Relaxed structures from a DFT study of 4H-SiC (P63mc) with Mg on 6.25% of the Si sites (3.0×10²¹ cm⁻³); periodic array of neutral dopants, site beside 4 C (quasi-cubic), at the undoped r2SCAN lattice

They can include metastable forms, forms that only their symmetry keeps from distorting, and reference structures, such as a clean host or a free molecule. Many lattices were held, and may come from another functional.

A doped cell (MgSi15C16, net moment 2 μB), relaxed in r2SCAN on the undoped crystal's lattice:
{"group": "P3m1", "cell": {"a": 6.156, "c": 10.077}, "sites": [["C", "1a", 0, 0, 0.2042], ["C", "1a", 0, 0, 0.6899], ["C", "1b", "1/3", "2/3", 0.9374], ["C", "1c", "2/3", "1/3", 0.4378], ["C", "3d", 0.0007, 0.5004, 0.1885], ["C", "3d", 0.0014, 0.5007, 0.6847], ["C", "3d", 0.1674, 0.3348, 0.4397], ["C", "3d", 0.3699, 0.1849, 0.9303], ["Mg", "1a", 0, 0, 0.9983], ["Si", "1a", 0, 0, 0.4995], ["Si", "1b", "1/3", "2/3", 0.7482], ["Si", "1c", "2/3", "1/3", 0.2501], ["Si", "3d", 0.001, 0.5005, 0.4992], ["Si", "3d", 0.0029, 0.5015, 0.0025], ["Si", "3d", 0.166, 0.3319, 0.2522], ["Si", "3d", 0.3384, 0.1692, 0.7471]]}

A doped cell (MgSi15C16, net moment 2 μB), relaxed in r2SCAN on the undoped crystal's lattice:
{"group": "P3m1", "cell": {"a": 6.156, "c": 10.077}, "sites": [["C", "1a", 0, 0, 0.188], ["C", "1a", 0, 0, 0.6876], ["C", "1b", "1/3", "2/3", 0.9321], ["C", "1c", "2/3", "1/3", 0.4569], ["C", "3d", 0.0014, 0.5007, 0.6889], ["C", "3d", 0.0333, 0.5167, 0.1798], ["C", "3d", 0.1667, 0.3334, 0.439], ["C", "3d", 0.3329, 0.1665, 0.938], ["Mg", "1c", "2/3", "1/3", 0.2521], ["Si", "1a", 0, 0, 0.0002], ["Si", "1a", 0, 0, 0.5006], ["Si", "1b", "1/3", "2/3", 0.7485], ["Si", "3d", 0.0032, 0.5016, 0.9968], ["Si", "3d", 0.1659, 0.3317, 0.2519], ["Si", "3d", 0.3333, 0.1666, 0.7498], ["Si", "3d", 0.5002, 0.0004, 0.5018]]}
